According to r²SCAN, a vanadium-on-molybdenum substitution in Ca2MoO6Sc (C2/m, no. 12) (1 in 4) has a lattice constant a of 9.489 Å, a lattice parameter b of 5.566 Å, a c-axis length of 5.546 Å, a ⟨d⟩ from the doped site to its 6 NNs of 1.942 Å and an atomic volume change ΔΩ/Ω0 of -1.316 %. According to r²SCAN, the (100) surface of Ga4AlSb5 (I-4) (9.7 Å film) has a valence band maximum below the vacuum level of 5.00 eV. At the AM05 level, the point defect Hg_Ga in GaSbZr4 (P4/mcc, no. 124) (1 in 4) (remark: doubtful: it includes the strain energy of another functional's geometry) shows an energy of substitution of 0.97 eV. According to vdW-DF2, a neutral H interstitial in AuAg14Zn (Amm2) (32-atom cell) has a mean density of states in a window of roughly ±0.4 eV centred on EF of 0.250 states/eV per atom. According to r2SCAN+D3(BJ), a neutral S vacancy (site 4 of 4) in HfZrNb2S8 (C2/m) (24-atom cell, from the pure elements) has an energy of formation of 4.09 eV. According to TASK, a (101) slab of GeMg2Se4 (I-42m, no. 121) (5.2 Å film) has a valence band maximum below the vacuum level of 6.67 eV. According to DFT-LDA, a (001) slab of Al2Ru (I4/mmm, no. 139) (4.2 Å film) has a work function Φ of 3.59 eV. According to GGA-PBEsol, HfScTiZr5 (Amm2, no. 38) has an E_f of 0.01 eV/atom. At the GGA-PBEsol level, the point defect Mn_Cu in CuRh2Si (Fm-3m, no. 225) (1 in 8) shows an energy of substitution of -0.12 eV. At the r²SCAN level, a (010) slab of O8TiVW2 (Imm2, no. 44) (10.1 Å film) shows a magnetic moment per atom of 0.16 μ_B/atom. According to rev-vdW-DF2, the point defect I_Cl (4-fold site) in potassium trichloride (P-1, no. 2) (1 in 24) (remark: doubtful: it includes the strain energy of another functional's geometry) has an energy of substitution of -0.46 eV. According to r²SCAN, Cu3La3Pd (Imm2, no. 44) has a mean density of states in a window of roughly ±0.4 eV centred on EF of 0.791 states/eV per atom. At the r²SCAN level, the point defect Zr_Ta in rock-salt tantalum carbide (1 in 27) shows a lattice constant a of 4.470 Å, a ⟨d⟩ from the doped site to its 6 NNs of 2.281 Å and an atomic volume change ΔΩ/Ω0 of 0.543 %. At the r²SCAN level, Ag4Zn3Zr2 (Fmmm, no. 69) shows an E_f of -0.20 eV/atom. According to DFT-LDA, AlCuNi (I4mm, no. 107) (remark: doubtful: it includes the strain energy of another functional's geometry) has an E_f of -0.35 eV/atom. According to HSE, a (010) slab of Ca2Se4Sn (Pbam, no. 55) (5.8 Å film) has a valence band maximum below the vacuum level of 5.68 eV. At the HSE level, ordered Al2Sn0.5Si0.5Te (I-4, no. 82) shows an elastic Debye temperature θD of 304.8 K. At the r²SCAN level, Cr2W (Fd-3m, no. 227) shows a lattice constant a of 6.764 Å. According to r²SCAN, the point defect Ir_Zn in wurtzite-stannite copper zinc germanium sulfide (Pmn21, no. 31) (1 in 4) has an energy of substitution of 3.15 eV. At the r2SCAN+D3(BJ)+SOC level, a neutral Si-on-Rh antisite in SrRh4Si3 (P4/mmm) (32-atom cell) shows a mean density of states in a window of roughly ±0.4 eV centred on EF of 0.356 states/eV per atom. According to r2SCAN+SOC, a (001) slab of MoV3W3 (P-1, no. 2) (12.1 Å film) has a mean density of states in a window of roughly ±0.2 eV centred on EF of 0.768 states/eV per atom. At the HSE level, a (100) slab of AuNa3O2 (P42/mnm, no. 136) (14.5 Å film) shows an average nearest-neighbor distance ⟨dNN⟩ of 2.130 Å, a slab thickness between the outermost nuclei of 14.44 Å and a minimum nearest-neighbour distance of 1.965 Å. According to HSE, AuO2Rb5Te (P4/mmm, no. 123) has a median of the optical transition energies of 7.133 eV. According to HSE, the point defect Na_Pb (site 1 of 3) in ordered PbS0.4Te0.6 (R-3m, no. 166) (1 in 20) has a calculated widest gap in the density of states around EF of 0.931 eV and a calculated energy of the lowest unoccupied state relative to the highest occupied state of 0.000 eV.